Simulation summary

## zinc silicon nitride (ZnSiN2) (R3m, rhombohedral), substitutional Cu on the Zn site, 1-in-7 replacement
MACE-MPA-0+D3(BJ) (machine-learned potential) results
substitution energy: 1.3 eV

## Na3BSeS2 (C2/c)
r2SCAN meta-GGA results
energy of mixing from Na3BS3 and Na3BSe3 in the C2/c structure: 2.123 meV/atom